Calculated properties

* an SnS-type monolayer of SnSiSSe (Si and S above, Sn and Se below), lowest form kept from a search in a 2×2 cell, on the polar form's lattice, space group P1: r2SCAN+rVV10 (remark: not checked against measurements; the gap closes away from the polar form, so it's sensitive to the k-mesh; only roughly relaxed, and may have returned to the polar or another known form) energy measured from that of the polar phase -214.00 meV per 4-atom cell
* bare Ru(0001), band of the skeletal bend at CH bonded to two C and Ru (mixed with the bend of CH bonded to two C and Ru; skeletal bend at Ru bonded to two C and 9 Ru; the 2nd highest in wavenumber of 3 such; one mode per cell) at the reacting site after the step RuCp2 → Ru(C5H5)* + C5H5*, 1.0 nm² cell: r2SCAN+rVV10 (remark: the product may have lower forms) weight of the assigned motion in the band 55 %
* amorphous Ga-Zn oxide (Ga:Zn = 2:1), O atom (bonded to 2 Ga and 1 Zn; 3.90 Å from the defect) at an O vacancy (charge 0; the missing O was bonded to 2 Ga and 1 Zn; nearest metals Ga at 1.5 Å, Ga at 1.6 Å, Zn at 2.4 Å, Zn at 3.1 Å and Ga at 3.2 Å): LAK on r2SCAN geometries (remark: such values missed their lab check; a learned potential made the glass) nuclear quadrupole coupling constant C_Q of ¹⁷O 5.34 MHz
* the aqueous cleavage of the Si-Ge bond of Si(OH)2F-GeH3 (a cluster model of SiGe) by water, 3 further explicit waters, in pure water, associative path: r2SCAN-D4/SMD//B3LYP-D4 (remark: this method missed its lab check; ωB97M-V's barriers for Ge and SiGe are far above those from measured etch rates) Gibbs free energy barrier at 25 °C (largest rise from the reactants or any preceding minimum) 60.5 kJ/mol, log10 k (Eyring, per bond, k in s⁻¹, 25 °C, pure water) 2.2
* Mo(OH)3Cl2 + H2O → Mo(OH)4Cl + HCl (gas-phase protonolysis): PBE0-D3(BJ)//ωB97X-D3(BJ) (remark: the same calculation in ωB97M-V missed its lab check on transition metals' reaction enthalpies) Δ_rH(298 K) 16.5 kJ/mol
* amorphous 2:1:1 indium-gallium-zinc oxide, In atom (bonded to 6 O; 2.45 Å from the defect) at interstitial H (charge +1; as a hydroxyl; nearest metals In at 2.5 Å, In at 2.5 Å, Ga at 2.5 Å, Ga at 2.5 Å and In at 2.9 Å): HSE06 on r2SCAN geometries (remark: such values missed their lab check, which had only other elements; a learned potential made the glass) ¹¹⁵In C_Q -122 MHz
* ZrHfO4 [Pc, monoclinic], gallium on the hafnium site paired with tungsten on the hafnium site, polar orthorhombic phase, Hf and Zr in alternate (001) planes, charge 0, spin 1/2, about C1 symmetry, nucleus: O with 1 Ga at 2.07 Å, 2 Zr at 2.17 to 2.32 Å and 1 W at 2.21 Å, 2.21 Å from the atom with the most spin: DD-PBE0 on HSE06 geometries isotropic hyperfine interaction with the oxygen-17 nucleus -1.44 MHz, axial component of the ¹⁷O hyperfine tensor, (A∥ − A_iso)/2 -4.06 MHz, C_Q(¹⁷O) -1.91 MHz, net unpaired spin inside the atomic Voronoi polyhedron 0.029 electrons
* the reaction Hf(NH)Br* → HfBr* + NH* on Hf/N-terminated HfN(100): rev-vdW-DF2 transition-state Hf–N bond length for the bond being broken 3.72 Å, ν_imag of the transition state (magnitude, slab frozen) 419 1/cm, transition-state net Bader charge of the adsorbate -1.14 e, ΔE_ZPE‡ for the forward reaction -0.04 eV
* shorted capacitor of tetragonal (P4mm) PbTiO3 (001) on SrO-ended SrRuO3(001) and under Al(001), 17 cation planes thick, ending in TiO2, cubic perovskite SrRuO3 and fcc Al strained to fit the film, abrupt single-domain model, polarized away from the top interface, reached by spontaneous reversal from the opposite polarity, planes counted from the interface that the polarization points away from: r2SCAN+rVV10 (remark: not checked against measurements; an electrode reconstructed) average atoms-in-molecules (AIM) charge per cation in cation layer 1 2.18 e, average atoms-in-molecules (AIM) charge per cation in cation layer 2 1.42 e, average atoms-in-molecules (AIM) charge per cation in cation layer 3 2.27 e, average atoms-in-molecules (AIM) charge per cation in cation layer 4 1.42 e, average atoms-in-molecules (AIM) charge per cation in cation layer 5 2.28 e, average atoms-in-molecules (AIM) charge per cation in cation layer 6 1.42 e
* monoclinic HfO2, strontium on the hafnium site paired with an oxygen vacancy defect, oxygen site having 3 hafnium neighbours, mean distance 2.08 Å, excess of spin-up over spin-down worth 0 μB at charge +2 and 1 μB at charge +1, charge +1 relaxed to a metastable form: DFT-HSE06 (remark: one charge is never the lowest (negative U)) ΔQ (+2/+1) 3.54 amu^½ Å, ΔR_max between charge states +2 and +1 0.30 Å
* clean anatase TiO2(101), Cl atom (in Cl3Si; bonded to Si) of reacted SiCl4 (split into Cl3Si (on O and Ti) and Cl (on Ti)), θ = 0.86 nm⁻²: r2SCAN+rVV10 (remark: other products may be lower) internuclear distance of the chlorine-silicon bond 2.01 Å, height above the topmost non-hydrogen atom of the adsorbate-free surface 3.4 Å
* amorphous In-Ga-Zn oxide (In:Ga:Zn = 4:2:3), Zn atom (neighbours O at 1.91, 1.97 and 2.14 Å; H at 1.64 Å; nearest metal In at 3.03 Å; 1.64 Å from the defect) at an O vacancy holding one H (charge -1; as H on metal; the missing O was bonded to 1 In, 1 Ga and 2 Zn; nearest metals Zn at 1.6 Å, Ga at 1.7 Å, Zn at 2.0 Å, In at 2.6 Å and Zn at 3.2 Å): LAK ΔSCF on r2SCAN geometries (remark: not checked against measurements; a learned potential made the glass; it may ionize in a larger cell; metals trap two of the electrons, and in HSE06 such forms are almost never as stable as charge +1; without the cell's charged background, about 0.2 eV higher per unit of positive charge) ΔBE(Zn 2p) relative to the Zn mean in the defect-free film 0.13 eV
* α-AlF3(01-12) (CN = 5 site), top Al atom (originally bonded to 5 F) carrying 3 OiPr (the surface has 3 F fewer), in-plane supercell area: 1.92 nm2: r2SCAN+rVV10 (remark: a state may be metastable) Bader partial charge on the aluminum atom 2.61 e, total Bader charge of the ligands -2.45 e, displacement of the Al atom away from the surface 2.14 Å, shortest aluminum–surface bond length 1.83 Å, no. of Al-surface bonds left 1
* amorphous SiO2 with 4.1 F per nm², N atom (bonded to 2 H and C, and to Si of the surface) of intact adsorbed BuNH2, coverage 0.69 per nm²: HSE06 ΔSCF on r2SCAN+rVV10 geometries (remark: its lab check passed, but had no case like this; one small patch, and a learned potential made the glass; the surface is metastable, as it has a lower form) N 1s core ionization energy (relative to the vacuum level of the surface with no adsorbate, calibrated using one experimental peak) 407.38 eV
* interstitial H in amorphous In-Sn-Zn oxide (In:Sn:Zn = 3:1:2), 145-atom sample no. 2, Fermi level at the conduction band minimum, against ½H2: DD-PBE0 (remark: a learned potential made the glass; the activation energy is too high, to judge by measurements on In-Ga-Zn oxides) formation energy of the most stable site plus percolation barrier for migration, charge +1 0.01 eV
* atomic I on CH2CHCH2-precovered Rh(111) (3.0 CH2CHCH2/nm²), periodic surface cell of 1.01 square nanometres: r2SCAN+rVV10//rev-vdW-DF2 (remark: the same calculation in rev-vdW-DF2 missed its lab check on clean surfaces; the slab's lower magnetic state isn't used) ΔE_ads (negative for stable adsorption) -3.54 eV, ΔΔE_ads vs. clean surface (positive = weaker binding) 0.08 eV